r2SCAN gives ZrVIr intermetallic (space group Imma, no. 74) a unscreened plasma energy of free electrons of 4.00 eV, a least unscreened plasma energy over polarisations of 3.55 eV, a lowest plasmon of 12.93 eV, a sunlight absorbed by an opaque piece of 40 %, a daylight through a 10 nm film of 16 % and a width of hyperbolic range of 0.00 eV. r2SCAN+rVV10 predicts that C14H8N2S2 (space group P21/c) has a calculated band gap of 2.27 eV. r2SCAN gives YMg4Ga2 intermetallic (space group P4_2/mnm, no. 136) an interband ε2 (3 eV) of 15 and an interband ε2 (5 eV) of 4.4. r2SCAN+rVV10 gives Ba2Sc2Bi2As (barium scandium bismuth arsenide) (space group I4/mmm, no. 139) a mean interband ε2 from 800 to 2500 nm of 9.1. r2SCAN+U predicts that LiCaPuF8 (lithium calcium plutonium fluoride) (space group C2, no. 5) has an electrons per atom (filled shells, Pu 6d) of 1.2, a band centre from the valence band top (filled shells, Pu 6d) of -3.11 eV, an electrons per atom (filled shells, Pu 5f) of 4.3, a band centre from the valence band top (filled shells, Pu 5f) of -1.66 eV, an electrons per atom (filled shells, F 2p) of 5.5 and a band centre from the valence band top (filled shells, F 2p) of -1.81 eV. r2SCAN predicts that CaVB4 (space group P6/mmm) has a volume of 9.6 Å³ per atom. r2SCAN predicts that CaPdF5 (space group C2/c) has an energy of formation of -2.64 eV per atom. r2SCAN predicts that KNaNdTaO5 (space group P4/nmm) has an elastic constant (C11) of 191 GPa, an elastic constant (C12) of 39.4 GPa, an elastic constant (C13) of 47.3 GPa, an elastic constant (C33) of 117 GPa, an elastic constant (C44) of 32.3 GPa and an elastic constant (C66) of 31.0 GPa.